diffusion of the pair of substitutional B and a vacancy on Si sites along the (113) twin boundary in C54 TiSi2, axes ordered a < b < c by PBEsol (remark: not checked against measurements) => energy of the defect at the boundary minus that of the same defect in bulk TiSi2 -2.94 eV
diffusion of the interstitial C along the coincidence interface of C54 TiSi2(001) with Ti-terminated TiN(111), 7:19 commensurate surface cells, twist angle 4.2°, in-plane strains of -3.1% and -3.6% in TiN, axes chosen so that a < b < c by PBEsol (remark: the same calculation in r2SCAN missed its lab check; an idealized interface; not relaxed in its magnetic state; the interface was relaxed in a higher electronic state) => energy of the defect at the boundary minus that of the same defect in bulk TiSi2 -2.42 eV
diffusion of the interstitial H along the coincidence interface of C54 TiSi2(001) with Ru(0001), matched at 1:3 surface cells, rotated by 29.9°, Ru strained by 2% and 1.4%, with a the shortest axis and c the longest by PBEsol (remark: the same calculation in r2SCAN missed its lab check; an idealized interface; the defect probably lies lower away from the interface) => energy of the defect at the boundary minus that of the same defect in bulk TiSi2 -0.10 eV
diffusion of the interstitial O along the coherent interface of C54 TiSi2(001) with O-terminated α-quartz SiO2(0001), 1:1 commensurate surface cells, twist angle 0.1°, in-plane strains of -2.9% and -3.4% in SiO2, axes chosen so that a < b < c by RPBE (remark: the same calculation in r2SCAN missed its lab check; an idealized interface) => energy of the defect at the boundary minus that of the same defect in bulk TiSi2 -2.73 eV